Calculations on In7P2As2Sb3 [R3m] (+1.2% uniaxial strain along [0001]) with HSE yield an E(ε) − E(0) of 1.251 meV per atom and a σ (uniaxial, tension positive) of 1.092 GPa. Calculations on 8H-ZnS [P63mc] (-3.6% biaxial strain in the (10-10) plane, other dimensions held) with MACE-MPA-0 (machine-learned potential) yield an E(ε) − E(0) of 29.34 meV per atom and a direction-averaged in-plane stress σip (positive for tension) of -7.051 GPa. Calculations on wurtzite indium antimonide (ε_biax = -4.5% in the (0001) plane, all other strains zero) with PET-OMAD-S (machine-learned potential) yield an E(ε) − E(0) of 47.54 meV per atom and a direction-averaged in-plane stress σip (positive for tension) of -5.428 GPa. With r²SCAN, we obtain for Ga3AlAs3Sb [R3m] (+1.2% shear strain between [0001] and [1-100]) an E(ε) − E(0) of 0.413 meV per atom and a τ_shear of 0.456 GPa. Calculations on SiC [Cmmm] (+4.5% shear strain between [010] and [100]) with vdW-DF3-opt1 yield an E(ε) − E(0) of 1.156 meV per atom and a τ_shear of 0.602 GPa. Calculations on Ga2NP [R3m] (+3% biaxial strain in the (0001) plane, other dimensions held) with r²SCAN yield an E(ε) − E(0) of 22.16 meV per atom and a direction-averaged in-plane stress σip (positive for tension) of 7.099 GPa. Calculations on yttrium palladium phosphide (YPdP) [#194] (+2% isotropic strain within the (0001) plane) with HSE yield an E(ε) − E(0) of 14.13 meV per atom and a direction-averaged in-plane stress σip (positive for tension) of 5.832 GPa. With r²SCAN, we obtain for ScBiO3 [Cc] (-1.5% biaxial strain in the (001) plane) an E(ε) − E(0) of 3.275 meV per atom and a direction-averaged in-plane stress σip (positive for tension) of -2.592 GPa. With PET-OMat-S (machine-learned potential), we obtain for Al2Tl2SSe3 [#156] (-2% isotropic strain within the (0001) plane) an E(ε) − E(0) of 6.148 meV per atom and a direction-averaged in-plane stress σip (positive for tension) of -2.106 GPa. Calculations on Nb2O2IBr3 [#1] (+3% strain along the [010] axis, no transverse cell relaxation) with optB88-vdW yield an E(ε) − E(0) of 6.700 meV per atom and a σ (uniaxial, tension positive) of 2.901 GPa. With LDA, we obtain for L12 trinickel aluminide (+1.6% isotropic strain within the (001) plane) (remark: doubtful) an E(ε) − E(0) of 3.256 meV per atom and a direction-averaged in-plane stress σip (positive for tension) of 2.859 GPa. Calculations on cubic gallium arsenide (+2.25% shear, axes [001] and [110]) with r2SCAN+SOC yield an E(ε) − E(0) of 2.167 meV per atom and a τ_shear of 1.357 GPa. With EAM (force field), we obtain for Pd5Ag3 intermetallic [#65] (+1.6% strain along the [010] axis, no transverse cell relaxation) an E(ε) − E(0) of 2.128 meV per atom and a σ (uniaxial, tension positive) of 2.692 GPa. Calculations on wurtzite gallium phosphide (+3.6% isotropic strain within the (10-10) plane) with PET-OMAD-S (machine-learned potential) yield an E(ε) − E(0) of 25.16 meV per atom and a direction-averaged in-plane stress σip (positive for tension) of 5.309 GPa. Calculations on 1T-HfS2 [P-3m1] (+1.5% biaxial strain in the (0001) plane, other dimensions held) with LDA yield an E(ε) − E(0) of 4.614 meV per atom and a direction-averaged in-plane stress σip (positive for tension) of 2.537 GPa. With PET-MAD-S 1.6 (machine-learned potential), we obtain for silver copper thallium sulfide (AgCuTl2S4) [#121] (+1.2% isotropic strain within the (001) plane) an E(ε) − E(0) of 1.023 meV per atom and a direction-averaged in-plane stress σip (positive for tension) of 0.575 GPa. Calculations on GaAlB2P4 [#38] (ε_biax = -3% in the (001) plane, all other strains zero) with r²SCAN yield an E(ε) − E(0) of 25.28 meV per atom and a direction-averaged in-plane stress σip (positive for tension) of -9.124 GPa. With r²SCAN, we obtain for titanium diselenide [#60] (-1.6% isotropic strain within the (001) plane) an E(ε) − E(0) of 4.445 meV per atom and a direction-averaged in-plane stress σip (positive for tension) of -2.066 GPa. With GGA-PBEsol, we obtain for Zn2Y2Cu2As3P [#8] (ε_biax = +2% in the (001) plane, all other strains zero) an E(ε) − E(0) of 9.016 meV per atom and a direction-averaged in-plane stress σip (positive for tension) of 3.751 GPa. With GGA-PBEsol, we obtain for InAl2NAs2 [Imm2] (-2.25% biaxial strain in the (100) plane, other dimensions held) an E(ε) − E(0) of 13.68 meV per atom and a direction-averaged in-plane stress σip (positive for tension) of -5.212 GPa. Calculations on AlPS4 [I-4] (+0.5% biaxial strain in the (001) plane) with OFR2 yield an E(ε) − E(0) of 0.021 meV per atom and a direction-averaged in-plane stress σip (positive for tension) of 0.108 GPa. With PBEsol+D3, we obtain for ordered In0.25Al0.75Sb [#25] (+1.6% strain along the [100] axis, no transverse cell relaxation) an E(ε) − E(0) of 2.402 meV per atom and a σ (uniaxial, tension positive) of 1.502 GPa. With r2SCAN+D3(BJ), we obtain for AcF2I [#164] (-1.6% [1-100] uniaxial strain) an E(ε) − E(0) of 1.754 meV per atom and a σ (uniaxial, tension positive) of -1.474 GPa. With SCAN, we obtain for tin silicide (SnSi5) [#156] (-1.5% isotropic strain within the (0001) plane) an E(ε) − E(0) of 6.415 meV per atom and a direction-averaged in-plane stress σip (positive for tension) of -3.127 GPa. Calculations on V2Ni intermetallic [#69] (+1% isotropic strain within the (010) plane) with PET-OMat-S (machine-learned potential) yield an E(ε) − E(0) of 2.117 meV per atom and a direction-averaged in-plane stress σip (positive for tension) of 2.606 GPa. Calculations on cadmium stannate [#55] (+2.25% [001] uniaxial strain) with r²SCAN yield an E(ε) − E(0) of 4.117 meV per atom and a σ (uniaxial, tension positive) of 4.557 GPa. With SevenNet-0 (machine-learned potential), we obtain for ordered InP0.5As0.5 [#156] (-1.2% isotropic strain within the (0001) plane) an E(ε) − E(0) of 2.577 meV per atom and a direction-averaged in-plane stress σip (positive for tension) of -1.259 GPa. With LDA, we obtain for ordered Ga0.5Al0.5P [#115] (-0.8% isotropic strain within the (110) plane) an E(ε) − E(0) of 1.108 meV per atom and a direction-averaged in-plane stress σip (positive for tension) of -1.123 GPa. Calculations on ordered Sc0.25Al0.75N [#38] (ε_biax = +2% in the (010) plane, all other strains zero) with GGA-PBEsol yield an E(ε) − E(0) of 11.46 meV per atom and a direction-averaged in-plane stress σip (positive for tension) of 7.925 GPa. Calculations on cubic cadmium sulphide [#216] (+2.4% strain along the [111] axis, no transverse cell relaxation) with PET-OMat-S (machine-learned potential) yield an E(ε) − E(0) of 4.115 meV per atom and a σ (uniaxial, tension positive) of 2.055 GPa. Calculations on zincblende boron phosphide [#216] (-2% [110] uniaxial strain) with optPBE-vdW yield an E(ε) − E(0) of 5.814 meV per atom and a σ (uniaxial, tension positive) of -7.859 GPa. With r²SCAN, we obtain for antiperovskite Sr3NSb [Pm-3m] (-3% biaxial strain in the (001) plane) an E(ε) − E(0) of 21.44 meV per atom and a direction-averaged in-plane stress σip (positive for tension) of -4.298 GPa.